PBE0-D3(BJ)//ωB97X-D3(BJ) run on gaseous NiO(OH), name: hydroxooxonickel (remark: not checked against measurements; a ground state's spin is unsure) finished: IE_ad = 10.56 eV
CCSD(T)//ωB97X-D3(BJ) run on gaseous WMe3, name: trimethyltungsten (remark: not checked against measurements; a ground state's spin is unsure) finished: IE_ad = 7.01 eV
CCSD(T)//ωB97X-D3(BJ) run on gaseous Os(OH), name: hydroxoosmium (remark: not checked against measurements) finished: IE_ad = 8.41 eV, electron affinity at the fixed neutral geometry = 1.00 eV, adiabatic electron affinity (EA_a) = 1.24 eV, vertical detachment energy of the anion = 1.57 eV
ωB97M-V//ωB97X-D3(BJ) run on gaseous CH3C(CH2)C(CH)CH3 (remark: not checked against measurements) finished: adiabatic ionization potential with rearrangement of the cation = 6.06 eV
ωB97M-V//ωB97X-D3(BJ) run on gaseous NiCl2(cod), name: dichloro(1,5-cyclooctadiene)nickel (remark: not checked against measurements; spin-contaminated) finished: adiabatic ionization potential with rearrangement of the cation = 8.47 eV
ωB97M-V//ωB97X-D3(BJ) run on gaseous CBr, name: bromomethylidyne radical finished: IE_ad = 8.68 eV
ωB97M-V//ωB97X-D3(BJ) run on gaseous TaCl4(OH2), name: aquatetrachlorotantalum (remark: not checked against measurements) finished: IE_ad = 6.94 eV
B2GP-PLYP-D3(BJ)//ωB97X-D3(BJ) run on gaseous Si(SiCl3)Cl2, name: dichloro(trichlorosilyl)silicon finished: IE_ad = 7.52 eV
CCSD(T)//ωB97X-D3(BJ) run on gaseous Si(O)H2, name: dihydridooxosilicon (remark: the ion is at best metastable) finished: IE_ad = 10.59 eV
ωB97M-V//ωB97X-D3(BJ) run on gaseous ZnMe(NH3), name: ammine(methyl)zinc (remark: not checked against measurements) finished: IE_ad = 4.94 eV
r2SCAN-D4//ωB97X-D3(BJ) run on gaseous AlH2Cl, name: chlorodihydridoaluminium finished: IE_ad = 10.50 eV
ωB97M-V//ωB97X-D3(BJ) run on gaseous Br, name: bromine atom (remark: not checked against measurements) finished: IE_ad = 11.71 eV
r2SCAN-D4//ωB97X-D3(BJ) run on gaseous PtOBr2, name: dibromooxoplatinum (remark: not checked against measurements; a ground state's spin is unsure) finished: IE_ad = 9.15 eV, electron affinity at the fixed neutral geometry = 3.21 eV, adiabatic electron affinity (EA_a) = 3.41 eV
B2GP-PLYP-D3(BJ)//ωB97X-D3(BJ) run on gaseous WCl2(NH2), name: amidodichlorotungsten (remark: not checked against measurements; a ground state's spin is unsure) finished: IE_ad = 7.58 eV, adiabatic electron affinity (EA_a) = 1.08 eV, vertical detachment energy of the anion = 1.11 eV
B2GP-PLYP-D3(BJ)//ωB97X-D3(BJ) run on gaseous ReH2, name: rhenium dihydride (remark: not checked against measurements; a ground state's spin is unsure) finished: IE_ad = 7.48 eV, electron affinity at the fixed neutral geometry = 1.33 eV, adiabatic electron affinity (EA_a) = 1.42 eV
r2SCAN-D4//ωB97X-D3(BJ) run on gaseous H2O, name: water (remark: not checked against measurements) finished: IE_ad = 12.36 eV
PBE0-D3(BJ)//ωB97X-D3(BJ) run on gaseous NiHF, name: fluorohydridonickel (remark: not checked against measurements) finished: adiabatic ionization potential with rearrangement of the cation = 8.08 eV, electron affinity at the fixed neutral geometry = 1.80 eV, adiabatic electron affinity (EA_a) = 1.94 eV, vertical detachment energy of the anion = 2.04 eV
PBE0-D3(BJ)//ωB97X-D3(BJ) run on gaseous Ni(PH3), name: (phosphine)nickel (remark: not checked against measurements) finished: IE_ad = 5.99 eV, vertical detachment energy of the anion = 1.00 eV
ωB97M-V//ωB97X-D3(BJ) run on gaseous ZrF3(SMe2), name: (dimethyl sulfide)trifluorozirconium (remark: not checked against measurements) finished: IE_ad = 5.84 eV
r2SCAN-D4//ωB97X-D3(BJ) run on gaseous AlF(NH2)2, name: diamidofluoroaluminium (remark: not checked against measurements) finished: IE_ad = 9.19 eV
ωB97M-V//ωB97X-D3(BJ) run on gaseous Ti(CH2SiMe3)Cl2, name: dichloro(trimethylsilylmethyl)titanium (remark: not checked against measurements) finished: adiabatic ionization potential with rearrangement of the cation = 6.90 eV
CCSD(T)//ωB97X-D3(BJ) run on gaseous AsN, name: arsenic mononitride finished: IE_ad = 11.45 eV
ωB97M-V//ωB97X-D3(BJ) run on gaseous GeOBr, name: bromooxogermanium (remark: not checked against measurements) finished: adiabatic ionization potential with rearrangement of the cation = 8.72 eV, electron affinity at the fixed neutral geometry = 3.12 eV, adiabatic electron affinity (EA_a) = 3.57 eV, vertical detachment energy of the anion = 3.86 eV
B2GP-PLYP-D3(BJ)//ωB97X-D3(BJ) run on gaseous CH2FCF2, name: 1,1,2-trifluoroethyl radical finished: IE_ad = 8.33 eV
ωB97M-V//ωB97X-D3(BJ) run on gaseous GaCl(NSi2H6), name: chloro(disilylamido)gallium (remark: not checked against measurements) finished: IE_ad = 7.30 eV
r2SCAN-D4//ωB97X-D3(BJ) run on gaseous PhOMe, name: anisole finished: IE_ad = 7.95 eV
ωB97M-V//ωB97X-D3(BJ) run on gaseous P(iPr)Cl, name: chloro(isopropyl)phosphorus (remark: not checked against measurements) finished: IE_ad = 7.77 eV
ωB97M-V//ωB97X-D3(BJ) run on gaseous Si(OMe)2(OAc), name: (acetato)dimethoxosilicon (remark: not checked against measurements) finished: IE_ad = 5.46 eV
ωB97M-V//ωB97X-D3(BJ) run on gaseous SiMe2(OAc), name: (acetato)dimethylsilicon (remark: not checked against measurements) finished: IE_ad = 5.17 eV
ωB97M-V//ωB97X-D3(BJ) run on gaseous GeFCl, name: chlorofluorogermylene (remark: not checked against measurements) finished: IE_ad = 10.72 eV, electron affinity at the fixed neutral geometry = 0.84 eV, adiabatic electron affinity (EA_a) = 1.09 eV, vertical detachment energy of the anion = 1.28 eV
B2GP-PLYP-D3(BJ)//ωB97X-D3(BJ) run on gaseous WO3, name: tungsten trioxide (remark: not checked against measurements) finished: IE_ad = 11.14 eV, electron affinity at the fixed neutral geometry = 3.07 eV, adiabatic electron affinity (EA_a) = 3.28 eV, vertical detachment energy of the anion = 3.68 eV
ωB97M-V//ωB97X-D3(BJ) run on gaseous Fe(C2H4)(CO)3, name: tricarbonyl(ethylene)iron (remark: not checked against measurements; far from the other functionals; a ground state's spin is unsure) finished: IE_ad = 6.47 eV